{"formula": "chalcopyrite CuGaTe2", "sg": "I-42d, #122", "case": "Pt(Cu) defect, 1 in 8", "xc": "HSE06", "remark": "doubtful: it includes the strain energy of another functional's geometry", "energy of substitution [eV]": 0.94}
{"formula": "Cs2SnBrI3", "sg": "Immm, #71", "xc": "r2SCAN", "average electron effective mass [mₑ]": 0.16}